Computed values

Within r²SCAN, cubic CuCoRu6 in Pm-3, #200 is found to have a density of 11.32 g/cm³, a mean distance to the nearest neighbour of 2.443 Å, a lattice constant a of 4.746 Å and a mean distance from the Cu site to its 12 nearest neighbours of 2.653 Å.
monoclinic InAlB8P6Sb4 in Pm, #6 (-1% strain applied along the [010] axis) was studied in HSE06, where its calculated band gap equals 0.6 eV.
Within HISS, tetragonal Al5Co4W in P4/mmm, #123 is found to have a spin polarisation near the Fermi level of -3.89 % and a largest spin moment on one atom of 1.204 μB.
CrMn2I6 in C2/m (+1% biaxial strain in the (001) plane) was studied in r2SCAN+rVV10, where its net moment equals 1.6 μB/atom.
C18H10Cl2O2S2 in P-1 was studied in r2SCAN+D3(BJ)-ATM (remark: doubtful), where its mean electron mass equals 5.65 m_e.
Within HISS, triclinic C16H2Br2F10N4 in P-1, #2 (at p = 4 GPa) is found to have a calculated band gap of 2.8 eV.
monoclinic Hf2S3 in C2/m, #12 was studied in PBEsol, where its volume equals 19 Å³/atom.
rhombohedral Si5C2Ge3 in R3m, #160 was studied in SOGGA, where its density of states within about 0.2 eV of the Fermi level equals 0.137 states/eV per atom.
Within PBEsol, trigonal W2AlNaO8 in P-3m1, #164 is found to have an elastic Debye temperature of 310.6 K.
trigonal Al4In2N3As3 in P3m1, #156 was studied in r²SCAN, where its density equals 4.705 g/cm³, its mean distance to the nearest neighbour equals 2.137 Å, its lattice constant a equals 3.667 Å, its lattice constant c equals 18.31 Å and its mean distance from the In site to its first shell of neighbours equals 2.199 Å.
rhombohedral Pd5Co in R32, #155 (-1% equibiaxial strain in (0001)) was studied in MEAM (force field), where its volume equals 14 Å³/atom.
Cs2SnClBr5 in I4mm was studied in OFR2, where its mean electron mass equals 0.39 m_e.
trigonal Al5InP2As4 in P3m1, #156 (-1% equibiaxial strain in (0001)) was studied in DD-PBE0, where its calculated smallest direct gap equals 1.798 eV and its median energy of the optical transitions equals 4.991 eV.
NiAs-type BeTe in P63/mmc (at 10 GPa) was studied in SCAN, where its density of states within about 0.2 eV of the Fermi level equals 0.148 states/eV per atom.
rhombohedral Zn5Cd3Te8 in R3m, #160 (at p = 4.5 GPa) was studied in bond-order (force field), where its volume equals 27 Å³/atom.
Within SevenNet-0 (machine-learned potential), InTlF6 in R-3 is found to have a shear modulus (Hill average) of 15.49 GPa, a Young's modulus (Hill average) of 36.56 GPa, an elastic constant C11 of 33.61 GPa, an elastic constant C12 of 0.23 GPa, an elastic constant C13 of 18.86 GPa and an elastic constant C33 of 48.42 GPa.